| compound | system | functional | remark | mean energy change of the reaction on going from zero to this coverage [eV] |
|---|---|---|---|---|
| initially bare InP(110), after adsorbing 5.4 I per nm² | reaction I(g) → I(surface), 1.47 nm² cell | RPBE//r²SCAN+rVV10 | r2SCAN+rVV10 missed its lab check on metals; a rebuilt layer, which a real surface needn't reach | -1.86 |